AgInI4 (I-4); PBEsol (remark: without LO-TO splitting); top optical phonon: 175 cm⁻¹
rhombohedral CuGeSbTe (R3m), [0001]–[11-20] shear strain: +2.4%; PET-OMAD-S (machine-learned potential) (remark: without LO-TO splitting); top optical phonon: 231 cm⁻¹